Calculated properties

Ga2Al2TeSe5 (Cm)
functional: LDA
ΔH_mix relative to GaAlSe3 (Cmc21) and GaAlTe3 (Cmc21): 18.11 meV per atom
directionally averaged hole effective mass (harmonic mean): 0.394 m0